Calculated properties

DFT (r2SCAN) predicts that a-BNaSiOx (B:Na:Si = 40:30:30) (remark: a learned potential made the glass) has a static dielectric constant ε_0 of 5.05. r2SCAN+rVV10 gives amorphous aluminum lanthanum oxide (Al₀.₇₄La₀.₂₆O₁.₅) (remark: a learned potential made the glass) a dens. of 4.215 g/cm³, a modulus of elasticity in tension of 115 GPa, an average cation coordination number of 5.18, an average bond length d_avg of 2.060 Å and a per-atom formation energy of -3.38 eV atom⁻¹. DFT (r2SCAN) predicts that a-Fe–Ni–P (65 at.% Fe, 23 at.% Ni and 12 at.% P) (remark: a learned potential made the glass) has a dens. of 7.595 g/cm³, a ⟨CN⟩ of 12.4, an average bond length d_avg of 2.550 Å and a per-atom formation energy of -0.0600 eV atom⁻¹. hybrid DFT (HSE06) predicts that amorphous Si77Y14Al9 oxynitride with 36% N (remark: a learned potential made the glass) has a computed E_g (with band tails) of 4.37 eV.